SrV₂SbO₈ [C2/m, monoclinic], 121Sb Mössbauer effect by r2SCAN => isomeric shift of Sb referred to InSb 2.08 mm/s, e²qQ for Sb 1.88 mm/s, EFG Vzz (Sb) -4.28 ×10²¹ V/m², Sb-site field-gradient asymmetry parameter 0.13
LaSbO₄ [P2₁/c, monoclinic], 121Sb Mössbauer effect by r2SCAN => isomeric shift of Sb referred to InSb 7.99 mm/s, e²qQ for Sb -1.61 mm/s, EFG Vzz (Sb) 3.67 ×10²¹ V/m², Sb-site field-gradient asymmetry parameter 0.82
InHfSbO6 [P-31c], 121Sb Mössbauer spectrum by r2SCAN => isomeric shift of Sb referred to InSb 8.25 mm/s, e²qQ for Sb -1.52 mm/s, EFG Vzz (Sb) 3.46 ×10²¹ V/m², Sb-site field-gradient asymmetry parameter 0.00
Na8Sb2Se [Immm], 121Sb Mössbauer spectrum by r²SCAN+rVV10 => isomeric shift of Sb referred to InSb 1.34 mm/s, e²qQ for Sb 2.57 mm/s, EFG Vzz (Sb) -5.86 ×10²¹ V/m², Sb-site field-gradient asymmetry parameter 0.04
NiSbS [P213], 121Sb Mössbauer spectrum by r2SCAN => isomeric shift of Sb referred to InSb -2.46 mm/s, e²qQ for Sb -13.83 mm/s, EFG Vzz (Sb) 31.5 ×10²¹ V/m², Sb-site field-gradient asymmetry parameter 0.00
K₃SbS₄ [I4̄3m, cubic], 121Sb Mössbauer effect by r²SCAN+rVV10 => isomeric shift of Sb referred to InSb 2.75 mm/s, e²qQ for Sb 0.00 mm/s
Er₅Au₂Sb [I4/mcm, tetragonal], 121Sb Mössbauer effect by r2SCAN => isomeric shift of Sb referred to InSb 1.74 mm/s, e²qQ for Sb 2.48 mm/s, EFG Vzz (Sb) -5.65 ×10²¹ V/m², Sb-site field-gradient asymmetry parameter 0.00
Na₃SbO₃ [I4̄3m, cubic], 121Sb Mössbauer effect by r2SCAN => isomeric shift of Sb referred to InSb -0.33 mm/s, e²qQ for Sb 12.37 mm/s, EFG Vzz (Sb) -28.2 ×10²¹ V/m², Sb-site field-gradient asymmetry parameter 0.00